Computed values

Rh6NiAl5 (Cmmm), (010) surface, 6.3 Å film by HISS => magnetic moment 0.17 Bohr magnetons per atom
LaNbPO (No. 129) by r²SCAN => formation energy from the elements -2.20 eV/atom